| formula | symmetry | method | result |
|---|---|---|---|
| EuAg4In8 | I4/mmm | r2SCAN | 400–700 nm absorption cross section per volume of a sphere in water in the small-particle limit 9.3 μm²/μm³; 700–1350 nm absorption cross section per volume of a sphere in water in the small-particle limit 2.2 μm²/μm³ |
| TeSe5 | C2 | HSE06 | calculated band gap Eg 1.37 eV |